First-principles data

According to r²SCAN, La4Cu4O4SeS3 in P4mm (remark: signs depend on the cell's orientation) has a linear electrooptic coefficient r33 (ionic term) of 0.37 pm/V, a linear electrooptic coefficient r51 (ionic term) of 0.30 pm/V and a linear electrooptic coefficient r13 (ionic term) of -0.05 pm/V.
According to r2SCAN and r2SCAN+rVV10, Sr5OS4 in I4 (remark: signs depend on the cell's orientation) has a linear electrooptic coefficient r51 (ionic term) of 0.74 pm/V, a linear electrooptic coefficient r13 (ionic term) of 0.67 pm/V, a linear electrooptic coefficient r33 (ionic term) of 0.15 pm/V and a linear electrooptic coefficient r41 (ionic term) of -0.04 pm/V.